Calculated properties

According to rev-vdW-DF2, the reaction Ir(C2H4)2(acac)* → Ir(C2H4)2* + acac* on Ir(111) precovered with 11.2 Al per nm² (1.61 nm² cell, acac: acetylacetonate) (remark: this method missed its lab check on clean surfaces' barriers; the surface itself rearranges; the search may have missed a lower arrangement of the layer; DFT didn't follow the whole path; the clean surface's value is doubtful; it binds differently on the clean surface) has an energy of the transition state less that on the clean surface, both relative to the gas of -1.28 eV.
At the r2SCAN+rVV10//rev-vdW-DF2 level, the reaction CH3CH2OH* → CH3CHOH* + H* on Ru(0001) precovered with 2.0 CH2CHCHCH2 per nm² (1.02 nm² cell) (remark: the same calculation in rev-vdW-DF2 missed its lab check on clean surfaces' barriers; it binds differently on the clean surface) shows an energy of the transition state less that on the clean surface, both relative to the gas of 0.35 eV.
According to optB88-vdW//rev-vdW-DF2, the reaction SiCl4* → SiCl3* + Cl* on Si-terminated MnP-type RhSi(011) (axes b < a < c) precovered with 12.6 Si per nm² (1.58 nm² cell) (remark: the same calculation in rev-vdW-DF2 missed its lab check on clean surfaces' barriers; the search may have missed a lower arrangement of the layer; the saddle is mainly another motion than the bond's breaking; it binds differently on the clean surface) has an energy of the transition state less that on the clean surface, both relative to the gas of -0.40 eV.
According to r2SCAN+rVV10//rev-vdW-DF2, N2O(ads) → N2(ads) + O(ads) on MeCp-covered Rh(111) (1.9 MeCp/nm²) (lateral cell area: 1.57 nm²) (remark: the same calculation in rev-vdW-DF2 missed its lab check on clean surfaces' barriers; the slab's lower magnetic state isn't used; the clean surface's cell may differ in width) has an energy of the transition state less that on the clean surface, both relative to the gas of -0.30 eV.